Computed values

1. reaction Co(tmeda)Cl2* → Co(tmeda)Cl* + Cl* on Co(0001), tmeda: tetramethylethylenediamine: r²SCAN+rVV10//rev-vdW-DF2 (remark: the same calculation in rev-vdW-DF2 missed its lab check; a bond is so stretched that an adsorbate may be little more than its pieces; the path may not begin at the reactant's pose; it probably has a faster way to split; no saddle was found on the path; further bonds break past the saddle) E_max(proposed path) − E(adsorbed reactant) 0.20 eV
2. m-ZrO2(-111) fluorinated to 18.0 F per nm², reaction ZrBr* + F* + SiBr4(g) → ZrBr2* + SiFBr3(g) at a top Zr atom (originally bonded to 6 F; already out on the surface, 6.4 Å from its lattice site), after surface restructuring, in a cell of 1.33 nm²: HSE06-D3(BJ)//r²SCAN+rVV10 (remark: not checked against measurements; the surface has many rebuilt forms, and lower ones may exist; the surface is metastable, as it has a lower form) ΔE of ligand uptake -0.29 eV
3. amorphous SiO2 bearing 4.1 OH groups per square nanometer, O atom (in C2H7O2Si; bonded to C and Si; accepting an H bond from O) of the adsorbed product of the step O-SiMe(OMe)2* + H2O → O-SiMe(OH)(OMe)* + MeOH (earlier: SiMe(OMe)3 binds at O-H and loses OMe as MeOH), adsorbate coverage of 0.69 per nm²: PBEsol ΔSCF on r²SCAN+rVV10 geometries (remark: not checked against measurements; one small patch, and a learned potential made the glass; the surface is metastable, as it has a lower form; the product may have lower forms) core-level O 1s binding-energy shift (relative to O bonded to C and Si in gaseous SiMe(OMe)3) 0.34 eV
4. β-Si3N4 [P63/m], B on Si's site next to C on Si's site, net spin 1 μB at charge 0 and 0 μB at charge -1, in a metastable form at charge 0: DD-r²SCAN (remark: the pair isn't bound at some charges) acceptor ionization energy (−1/0) 1.39 eV, (−1/0) level's depth below the conduction band minimum 5.56 eV
5. reaction Mo((CH3)3CN)2(N(CH3)2)2* + O* → Mo((CH3)3CN)2(CH3NCH2)(N(CH3)2)* + OH* on Mo(321) precovered with 7.8 O per nm², supercell area of 1.67 nm²: rev-vdW-DF2 (remark: this method missed its lab check on clean surfaces' barriers; the layer rearranges into a higher form than its reference, and a lower one may exist; the clean surface's cell may differ in width; the clean surface's value is doubtful) ΔEa,app (covered − clean), with gas-phase reference states 3.18 eV
6. reaction Sc(Me-amd)3* → Sc(CH3NC(CH3)NCH2)(Me-amd)2* + H* on Al/Sc-terminated Al3Sc(111), Me-amd: N,N'-dimethylacetamidinate: harmonic transition-state theory on RPBE//rev-vdW-DF2 log10 of the reaction probability per gas-surface collision at 300 °C -20.7
7. amorphous In-Zn-O with In:Zn = 1:1, O atom (bonded to 4 In; 3.18 Å from the defect) at interstitial H (charge -1; as H on metal; nearest metals In at 1.8 Å, In at 2.7 Å, Zn at 2.9 Å, In at 2.9 Å and Zn at 3.5 Å): HSE06 on r²SCAN geometries (remark: such values missed their lab check; a learned potential made the glass; the structure isn't a minimum in HSE06; usually not the lowest form at this charge) ¹⁷O NMR quadrupolar coupling parameter C_Q 2.26 MHz
8. InGaZnO4 [P2/m], Mg on Zn's site next to a vacancy of In, with its cations ordered, on the In site with 6 O neighbours at a mean 2.19 Å, net spin 2 μB at charge -1 and 1 μB at charge -2: DD-r²SCAN (remark: the same atoms are lower as another defect; such values missed their lab check) relaxation energy in charge state -1, from the equilibrium geometry of charge state -2 1.18 eV, HR factor, q = -1, starting at the q = -2 geometry 37, effective phonon energy at charge -1, -1/-2 configuration coordinate 28 meV, relaxation energy in charge state -2, from the equilibrium geometry of charge state -1 1.30 eV, HR factor, q = -2, starting at the q = -1 geometry 35, effective phonon energy at charge -2, -1/-2 configuration coordinate 33 meV